Simulation summary

elemental rhodium (Fm-3m, No. 225), cleavage along a (111) plane doped with W at Rh sites, 4.0 W atoms/nm² (1 per 4 primitive surface cells), charge-neutral supercell, cleaved between atomic layers 2.19 Å apart by r2SCAN (remark: r2SCAN probably overstates the clean faces' magnetism) => decohesion energy for complete rigid separation 5.089 J m-2